RPBE//rev-vdW-DF2 run on HCOOH on Ru(0001) in the presence of preadsorbed Cp (1.3 × 10¹⁴ cm⁻²), 1.59 nm² surface supercell (remark: the same calculation in rev-vdW-DF2 missed its lab check on clean surfaces; the clean surface's cell may differ in width) finished: adsorption energy relative to that on the clean surface (positive = destabilized) = 0.11 eV